Computed values

rev-vdW-DF2 gives the surface reaction AlClI3* → AlI3* + Cl* on the Al-terminated γ-TiAl(110) surface (remark: the saddle has no imaginary mode on a rigid slab; a reactant or product has no intact minimum; further bonds break past the saddle) a breaking Al-Cl bond distance at the TS of 2.99 angstrom, a net charge on the adsorbate at the saddle point (Bader partitioning) of -2.03 e and a zero-point energy correction to the forward activation energy of 0.00 eV.